DFT results

r2SCAN run on near-interface Ga dangling bond backed by three As, HfO₂ on GaAs(110), 0.9 Å from interface 1 into the GaAs, whose upper (110) face abuts HfO₂ (remark: one site in one model; the same calculation in HSE06 failed its lab check on Si and SiC) finished: Hubbard U of the defect level, U_eff, with q = 0 as the middle charge state = 0.12 eV
PBEsol with a finer k-mesh on r2SCAN+rVV10 geometries run on short-circuited TiN(111)/Pca2_1-Hf₀.₅Zr₀.₅O₂(001)/TiN(111) heterostructure with each electrode terminated by its Ti plane, 8 cation planes thick, ordered alloy, rock-salt TiN strained to fit the film, abrupt single-domain model, polarization counted from cubic fluorite, polarized from bottom to top, with one O moved from the film's outermost layer into the electrode at the bottom interface, one per 79 Å², neutral cell (remark: not checked against measurements; an electrode reconstructed; the vacancy moved or changed its form; the defect is spread over several sites; an unfinished lab check has two electrodes in the wrong order; the film became distorted at an interface) finished: energy with that O displaced into the electrode, relative to leaving it in place = 0.45 eV
optB88-vdW//r2SCAN+rVV10 run on bare Ru(0001) surface, reaction HfCl4 → HfCl3* + Cl* at a full inhibitor layer of pyridine (bound by pyridine → pyridine*; 2.5 per nm²), less one molecule per cell,, 1.57 nm² of surface per supercell (remark: not checked against measurements; the inhibitors move aside, over an unknown barrier) finished: adsorbed-product state energy with respect to the isolated reactants = -2.71 eV
rev-vdW-DF2 run on Al(CH₃CH(CH₂)CH₃)(CH₃) bound to the Al termination of γ-TiAl(110) (remark: some starts fell apart, so it may be short-lived) finished: shortest adsorbate-surface Al-Al bond length = 2.58 Å, d_min(Al–Ti), adsorbate Al to surface Ti = 2.66 Å, d_min(C–Al), adsorbate C to surface Al = 2.15 Å, largest Al-C bond length inside the adsorbate = 2.30 Å, intra-adsorbate C–C bond length = 1.53 Å
B3LYP-D4/C-PCM run on first intermediate in the aqueous cleavage of the Si-O bond of SiF2-O in the ring SiF2O(SiH2O)2 (a cluster model of strained SiO2) by HF2⁻, 3 further explicit waters, etchant at 1 mol/L, associative path; at this point: adduct finished: Si(central)–O(leaving) bond length = 1.679 Å
HISS run on V_O–H complex near the a-HfO₂/a-InGaZn₄O₇ interface, at a depth of 2.7 Å in amorphous InGaZn₄O₇ from interface 1 (remark: one site in one model; not checked against measurements) finished: detachment energy of hydrogen as a free atom, with the charge state staying at +1 = 3.44 eV
harmonic transition-state theory on optB88-vdW//rev-vdW-DF2 run on the reaction (Cp)* → CHCHCHCHCH* on Ir(111) (remark: the same calculation in rev-vdW-DF2 missed its lab check on barriers) finished: log10(kf/s⁻¹) at 200 °C = 1.0, log10(kf/s⁻¹) at 300 °C = 3.2, log10(kf/s⁻¹) at 400 °C = 4.7, log10 of the reverse rate coefficient in s⁻¹ at 300 °C = 4.1
rev-vdW-DF2 run on reaction Ti(N(CH3)2)Cp(NH)* → Ti(N(CH3)2)CpN* + H* on N/Ti-terminated TiN(100) (remark: this method puts whole depositions too far uphill) finished: ΔE of reaction with adsorbates at infinite separation = 0.98 eV
rev-vdW-DF2//r2SCAN+rVV10 run on bare Si(001)-(2×1) surface, biaxial strain −3.0%, reaction SiH2Cl2(g) → SiH2Cl* + Cl* (dissociative adsorption; the two halves go to the two atoms of one dimer) at whichever two nearby dimer atoms give the lowest path (bare Si and bare Si), slab model with a 2.22 nm² lateral cell (remark: r2SCAN+rVV10 missed its lab check on barriers) finished: activation energy with respect to the adsorbed reactant = 0.14 eV, ETS − E(separated reactants) = -0.29 eV, activation energy of the reverse reaction = 1.84 eV, maximum uphill energy along the reaction pathway, from any state to any later one = 0.14 eV
r2SCAN run on polar orthorhombic (Pca21) Hf₀.₅Zr₀.₅O₂ with Ga on 6.25% of the cation sites and compensating vacancies on 1.56% of the O sites, epitaxially strained to the (111) plane of the polar phase at 0% biaxial strain, in its own lowest-energy orientation, single Hf₁₅Zr₁₅Ga₂O₆₃ SQS (remark: not checked against measurements) finished: smallest of the three pseudocubic lattice parameters = 5.038 Å, bpc (apc ≤ bpc ≤ cpc) = 5.069 Å, max(apc, bpc, cpc) = 5.265 Å
PBEsol (partly with r2SCAN force constants) + T-matrix and Boltzmann transport run on alpha-aluminum oxide, gold dopant on an aluminum site, 1E20 defects/cm3 of charge -2, Au relaxes away from the ideal site, no phonon scattering by carriers, direction-averaged (remark: the same calculation in r2SCAN missed its lab check on dopants that give free carriers; the defect's scattering is probably a little low) finished: κ_lat at 300 K with boundary scattering (L = 20 nm) = 9.96 W m⁻¹ K⁻¹, κ_lat at 300 K with boundary scattering (L = 100 nm) = 14.9 W m⁻¹ K⁻¹, κ_lat at 300 K with boundary scattering (L = 1000 nm) = 19.7 W m⁻¹ K⁻¹
r2SCAN+rVV10 on rescaled rev-vdW-DF2 geometries run on Ru substituting for one Si atom at a depth of 1.9 Å in Si-terminated NbSi₂(101̄2) (remark: the same calculation in rev-vdW-DF2 missed its lab check on pure metals) finished: substitutional formation energy E_form (Ru supplied by solid ruthenium, Si removed to solid silicon) = 1.40 eV, energy of segregation from the corresponding site 4.1 Å deep to this site (negative if favorable) = -0.56 eV
rev-vdW-DF2//r2SCAN+rVV10 run on Al(110) slab, initially bare, with N surface coverage of 6.7 atoms per square nanometre, reaction N(g) → N(surface), periodic surface cell, 0.90 nm² in area (remark: r2SCAN+rVV10 missed its lab check; a rebuilt layer, which a real surface needn't reach) finished: mean differential reaction energy over the range from zero to this coverage = -6.94 eV
PBEsol run on perovskite-type SrTiO₃ in which zinc replaces 1 of the strontium atoms in 8 formula units, stress-free, space group Amm2 (remark: not checked against measurements) finished: lowest Γ-point optical phonon frequency (40-atom cell, no LO-TO splitting) = 44 cm-1, highest long-wavelength optical phonon frequency (40-atom cell, no longitudinal-transverse splitting) = 818 cm-1
r2SCAN ΔSCF run on amorphous oxide with a metal composition of In:Ga:Zn = 2:1:1, metal atom (of those within 4 Å) whose 1s level changes most at interstitial H (charge +1) (remark: not checked against measurements; a learned potential made the glass; some sites include a lasting rearrangement of the glass) finished: site-to-site variation (1σ) in the In 3d core-level shift across the 17 sites where the atom in question is In = 0.31 eV
HSE06 ΔSCF on r2SCAN geometries run on amorphous oxide with a metal composition of In:Ga:Zn = 2:3:1, O atom (neighbours Ga at 1.79 Å (which has 4 O), Ga at 2.00 Å (5 O), In at 2.13 Å (5 O); 2.48 Å from the defect) at interstitial H (charge -1; as H on metal; nearest metals Ga at 1.8 Å, In at 2.0 Å, Ga at 2.8 Å, Ga at 3.0 Å and Ga at 3.2 Å) (remark: not checked against measurements; a learned potential made the glass; usually not the lowest form at this charge; without the cell's charged background, about 0.2 eV higher per unit of positive charge) finished: XPS chemical shift ΔEb of the O 1s level relative to its mean in the defect-free film = -0.48 eV